Computed values

LDA run on Hf0.5Zr0.5O2 with the monoclinic P21/c structure and dual cation substitution by Gd (12.5%) and Nb (12.5%), 0 GPa, Hf12Zr12Gd4Nb4O64 quasirandom supercell, single configuration (remark: not checked against measurements) finished: shortest edge of the pseudocubic cell = 5.085 Å, middle edge of the pseudocubic cell = 5.196 Å, longest edge of the pseudocubic cell = 5.232 Å
rev-vdW-DF2 run on bond scission of adsorbed CH3C(O)CHCCHC that gives CH2C(O)CHCCHC* and H* on ruthenium (0001) finished: C-H distance in the transition state (breaking bond) = 1.50 Å, magnitude of the transition state's imaginary frequency (rigid slab) = 967 cm-1, net Bader charge on the adsorbate in the transition state = -1.32 e, zero-point correction to the forward barrier = -0.15 eV
r²SCAN molecular dynamics run on Si(100)-(2×1), with one Br on each dimer atom, one impact of a neutral 15 eV Ar atom, incident along the normal, aimed at a point 0.1 Å from the highest atom, which is Br, on a line that passes 0.10 Å from Br 2.1 Å above the top and 0.70 Å from Si at the top, slab at 0 K, depths below the host's highest atom, negative above it (remark: one trajectory, not a mean) finished: depth of the projectile (at 1.3 fs) = -5.99 Å, depth of the projectile (at 8.9 fs) = -5.34 Å, depth of the projectile (at 16.6 fs) = -4.69 Å, depth of the projectile (at 24.8 fs) = -4.05 Å, depth of the projectile (at 33 fs) = -3.66 Å, depth of the projectile (at 48.1 fs) = -3.93 Å
PBEsol ΔSCF on r²SCAN+rVV10 geometries run on bare W(110), C atom (in C2H6Al; bonded to 3 H and Al) of the adsorbed product of the step AlMe3 → AlMe2* + Me*, coverage 0.88 per nm² (remark: its lab check passed, but had no case like this; the product may have lower forms) finished: core-level C 1s binding energy (from the Fermi level, calibrated to one measured line) = 283.38 eV
PBEsol run on Cu in Fm-3m, No. 225, solute element Si at the (111)-oriented free surface, Si dopant occupying a surface Cu lattice site at the step foot, one dopant per 7.6 Å step length, non-reconstructed (332) vicinal slab, 11.7 Å terraces, close-packed B-step with a triangular microfacet (remark: converged only to about 0.04 eV) finished: change in the work function from the clean surface's = 0.06 eV
transition-state theory on ωB97M-V//r²SCAN+rVV10 run on amorphous Al2O3 with 7.2 OH per nm², carrying the product of O-H* + Ru(tmm)(CO)3 → O-Ru(CO)3(tmm·H)*, H2 adsorbed, 1.11 nm² cell, gas at 10 Pa (remark: not checked against measurements; one patch of a glass that a learned potential made; the precursor's own reaction is doubtful; the slab has a lower form) finished: log10 of the equilibrium fractional coverage by the intact molecule, ignoring reactions (250 °C) = -7.5
r²SCAN run on silicon substituting for nickel at the Σ3 (111)[1-10] symmetric tilt grain boundary in fluorite NiSi2, most favourable site, one antisite defect per 0.88 nm² finished: shortest Si-Si distance from the antisite atom = 2.45 Å, Bader charge of the Si antisite atom = -0.29 e, Voronoi volume of the Si antisite atom = 15.8 Å³
PBEsol run on Rh self-adatom on fcc Rh(311), supercell enlarged to 165 sites, unreconstructed (remark: not checked against measurements) finished: formation energy (against the bulk) = 0.48 eV
r²SCAN+rVV10 run on polar orthorhombic (Pca21) ZrO2 with Y on 6.25% of the cation sites and Ta on 6.25% of the cation sites, film orientation (001), biaxial strain 0%, alloy model: one Zr28Y2Ta2O64 SQS, domain state: single, tensor axes: 1 = long axis, 3 = P direction from the fluorite reference finished: clamped-ion piezoelectric constant e33 = 0.65 C/m², internal-strain part of the piezoelectric constant e33 = -2.35 C/m², clamped-ion elastic constant C33 = 423 GPa
r²SCAN-D4//ωB97X-D3(BJ) run on gas-phase ion-pair formation e⁻ + Hf(iPr)(OMe)3 → Hf(iPr)(OMe)2⁺ (rearranged) + OCH3⁻ + e⁻ (remark: not checked against measurements) finished: thermochemical threshold energy at 0 K = 9.24 eV
transition-state theory on rev-vdW-DF2//r²SCAN+rVV10 run on bare cubic TaN(100), distorted, reaction MoO2Cl2 → MoOCl2* + O*, 1.54 nm² slab cell, gas phase at 10 Pa (remark: this method missed its lab check on sticking probabilities; a higher saddle may lie on the way; its electronic state is in doubt; other bonds change too; the ideal slab's distortion is peculiar to this cell; the saddle may be that of another motion; with estimated vibrations) finished: log10 of the rate constant of the reaction from the adsorbed state in s⁻¹ (250 °C) = 0.8
r²SCAN with semicore states run on low-density a-InGaZnO4 model with ρ = 5.53 g·cm⁻³, Zn atom (bonded to 4 O at 1.91 to 2.03 Å), defect-free, melt-quenched sample 8 (remark: such values missed their lab check; a learned potential made the glass) finished: quadrupole coupling C_Q of ⁶⁷Zn = -17.7 MHz
harmonic transition-state theory on r²SCAN+rVV10//rev-vdW-DF2 run on the reaction MoOBr2* → MoBr2* + O* on Mo/N-terminated β-Mo2N(001) (remark: the same calculation in rev-vdW-DF2 missed its lab check on barriers) finished: log10 of the forward rate constant in s⁻¹ (200 °C) = 4.4, log10 of the forward rate constant in s⁻¹ (300 °C) = 5.9, log10 of the forward rate constant in s⁻¹ (400 °C) = 6.9, log10 of the backward rate constant in s⁻¹ (300 °C, per site at unit coverages) = 7.6
transition-state theory on HSE06-D3(BJ)//r²SCAN+rVV10 run on a-HfO2 (6.7 OH/nm²), MoCl5 adsorbed on a full inhibitor layer of (dimethylamino)trimethylsilane (bound by SiMe3(NMe2) + H* → SiC3H9* + C2H7N; 2.5 per nm²), less one molecule per cell,, 1.19 nm² slab cell, gas phase at 10 Pa (remark: not checked against measurements; one patch of a glass that a learned potential made; with estimated vibrations) finished: log10 of the equilibrium fractional coverage by the intact molecule, ignoring reactions (400 °C) = 0.0
PBEsol run on TiSi2 in Cmcm, No. 63, Si vacancy (VSi) (remark: the same calculation in r2SCAN missed its lab check on diffusion in compounds) finished: activation energy of diffusion, formation plus migration (along c, stoichiometric crystal at 300 °C) = 1.32 eV
r²SCAN-D4//ωB97X-D3(BJ) run on gas-phase dissociative ionization e⁻ + IrCp(NCMe) → IrCp + MeCN⁺ + 2 e⁻, NCMe: acetonitrile (remark: not checked against measurements) finished: thermochemical threshold energy at 0 K = 13.68 eV
r²SCAN on HSE06 geometries run on ZrHfO4 in Pc, No. 7, Zr vacancy (VZr), polar orthorhombic phase, Hf and Zr in alternate (001) planes, charge -3, spin 1/2, about C1 symmetry, nucleus: Hf with 7 O at 2.01 to 2.28 Å, 2.12 Å from the atom with the most spin (remark: this charge is never the stable one; the isotropic part lacks core polarization) finished: isotropic ¹⁷⁷Hf hyperfine coupling a = -21.9 MHz, axial ¹⁷⁷Hf hyperfine coupling b (A∥ = a + 2b) = -0.65 MHz
PBEsol run on erbium-doped TiO2 anatase (2 Er in place of titanium and 1 vacant oxygen site in 8 formula units), stress-free P1 cell, most stable atomic arrangement found, axes from the ideal anatase lattice (a ≤ b), evaluated for a single domain at 0 K with strain clamped (remark: the same calculation in r2SCAN+rVV10 missed its lab check; the anatase cell is probably only metastable; the anatase cell is partly reconstructed) finished: lowest principal static permittivity = 16.0, middle principal static permittivity = 21.3, highest principal static permittivity = 27.1
r²SCAN+rVV10//rev-vdW-DF2 run on elementary step *Al(CH3CH(CH2)CH3) + *H → *Al + *CH3CH(CH3)CH3 on the Al/Rh termination of RhAl(110) (remark: this method puts whole depositions too far uphill) finished: reaction energy (each species adsorbed separately) = 0.57 eV
DD-RSH-CAM run on 3C-SiC in F-43m, No. 216, interstitial P (P_{i}) (remark: the guest may have taken a host atom's site) finished: distance from the P atom to its nearest neighbour, C (charge +3) = 1.78 Å
ωB97M-V/SMD//B3LYP-D4 run on sixth transition state in the aqueous cleavage of the Ge-O bond of GeCl3-OGeH3 (a cluster model of GeO2) by H2O2 (keeping its O-O bond), 3 further explicit waters, etchant at 1 mol/L, associative path; at this point: H transfer finished: Ge-O Wiberg bond order (bond to the leaving group) = 0.39, intrinsic atomic orbital charge on the central Ge = 1.27 e, intrinsic atomic orbital charge on the leaving O = -0.75 e
rev-vdW-DF2//r²SCAN+rVV10 run on hydroxylated m-ZrO2(-111) surface (4.5 bridging OH/nm²), reaction C3H9OSi* + H* → C3H10OSi at a full inhibitor layer of (dimethylamino)trimethylsilane (bound by SiMe3(NMe2) + H* → SiC3H9* + C2H7N; 3.0 per nm²), surface cell area 1.33 nm² (remark: r2SCAN+rVV10 missed its lab check on layers' densities and losses) finished: activation barrier = 0.47 eV, reaction energy (to the adsorbed products) = 0.46 eV, reaction energy (to the separated products) = 1.71 eV, desorption energy of the gaseous product = 1.25 eV
PBEsol run on TiO2 (rutile phase, 8-f.u. supercell, 6 Ti replaced with Zr), one SQS supercell relaxed to zero stress, Cm symmetry, parent rutile axes, a ≤ b (remark: not checked against measurements; undoped rutile TiO2 comes out much too soft; includes local shifts around the defects) finished: mean polar displacement of Ti along a = 0.113 Å, mean polar displacement of Ti along b = 0.113 Å, mean polar displacement of Ti along c = 0.009 Å
rev-vdW-DF2 run on substitutional B at the Ta site 1.3 Å below the Al-terminated Al3Ta(110) surface, off-site relaxation of B finished: height of B above the clean surface's top atoms = -2.23 Å, displacement of B from the lattice site = 1.60 Å, distance from B to the nearest Al = 2.12 Å, distance from B to the nearest Ta = 2.26 Å, Bader charge of B = -2.44 e, largest displacement of a host atom = 0.36 Å
r²SCAN run on glassy Ga2O3, O atom (neighbours Ga at 1.86 Å (which has 5 O), Ga at 1.86 Å (5 O), Ga at 1.90 Å (5 O); H at 2.23 Å; 2.23 Å from the defect) at interstitial H (charge 0; as unbonded H; nearest metals Ga at 2.4 Å, Ga at 2.7 Å, Ga at 2.8 Å, Ga at 2.9 Å and Ga at 3.0 Å) (remark: a learned potential made the glass; this form is never the stable one in HSE06) finished: net s spin on the atom (in its PAW sphere) = 0.006 electrons, net p spin on the atom (in its PAW sphere) = 0.054 electrons
LAK ΔSCF on r²SCAN geometries run on In-Ga-O in the amorphous phase (In:Ga at. ratio 1:1), In atom (neighbours O at 2.05, 2.10, 2.17, 2.17 and 2.26 Å; nearest metal Ga at 3.27 Å; 2.71 Å from the defect) at interstitial H (charge +1; as a hydroxyl; nearest metals In at 2.7 Å, In at 2.7 Å, In at 2.9 Å, Ga at 2.9 Å and In at 3.0 Å) (remark: not checked against measurements; a learned potential made the glass; without the cell's charged background, about 0.2 eV higher per unit of positive charge) finished: core-level In 3d binding-energy shift (relative to its element's mean in the defect-free film) = 0.41 eV
RPBE run on Heusler AlScNi2 (remark: not checked against measurements) finished: ballistic conductance per area (across the (001) plane) = 0.703 ×10¹⁵ S/m², ballistic conductance per area (across the (110) plane) = 0.826 ×10¹⁵ S/m², ballistic conductance per area (across the (111) plane) = 0.906 ×10¹⁵ S/m², ballistic conductance per area (mean over all planes) = 0.821 ×10¹⁵ S/m²
r²SCAN with semicore states run on non-crystalline In–Ga–Zn oxide with [In]:[Ga]:[Zn] = 10:1:1, In atom (bonded to 5 O at 2.06 to 2.33 Å), defect-free, melt-quenched sample 1 (remark: such values missed their lab check, which had only other elements; a learned potential made the glass; the sign means little, as η is near 1) finished: quadrupole coupling C_Q of ¹¹⁵In = -348 MHz
PBE0-D3(BJ) on a saddle from the learned potential OrbMol-v2 run on gas-phase insertion reaction of SiF2 with WO2Cl2 giving WO2(SiClF2)Cl (remark: not checked against measurements; DFT didn't confirm this saddle) finished: transition-state electronic energy relative to the separated reactants (singlet path) = -18.6 kJ/mol
rev-vdW-DF2 run on CF3C(O)O/Ir(211) finished: shortest bond from adsorbate O to surface Ir = 2.07 Å, O-C bond length within the adsorbate = 1.26 Å, C-C bond length within the adsorbate = 1.55 Å, longest C-F bond length within the adsorbate = 1.35 Å
dielectric-dependent range-separated hybrid r²SCAN run on Sn on Se's site in free-standing monolayer SnSe (puckered) (remark: a charge is only barely stable) finished: most stable charge with Fermi level in mid gap = 0.00 e, highest stable charge = 2 e, lowest stable charge = -2 e
r²SCAN+rVV10 run on GdAlO3 in its ilmenite form, R-3 phase, no external stress (remark: not checked against measurements; the ilmenite-type cell's phonons weren't tested) finished: shortest lattice constant = 5.215 Å, middle lattice constant = 5.215 Å, longest lattice constant = 14.497 Å, volume per formula unit = 56.91 Å³, largest displacement from an ideal site = 0.12 Å